1. α-hafnium nitride bromide: HSE06 hybrid DFT computed widest gap near the Fermi level 3.216 eV, computed gap between filled and empty levels 3.216 eV
2. WZ aluminium arsenide, Ge substituting for As, 1 in 24: PBEsol+D3 computed widest gap near the Fermi level 1.497 eV, computed gap between filled and empty levels 0.000 eV; vs experimental value: undoped AlAs (F-43m): band gap 2.15 eV (300 K)
3. molybdenum(IV) selenide (MoSe2), P substituting for Se in a sheet, 12.5% P: HSE03 (remark: doubtful: the cells may be in different spin or electronic states, so their differences needn't come from the stated change) computed widest gap near the Fermi level 1.316 eV, computed gap between filled and empty levels 0.000 eV, net spin moment of the cell 0.500 μB, largest spin moment on one atom 0.119 μB
4. Al2 Ga3 In1 N6 [P3m1], Mn substituting for Al (site 2 of 2), 1 in 6: DFT (PBEsol) computed widest gap near the Fermi level 0.310 eV, computed gap between filled and empty levels 0.147 eV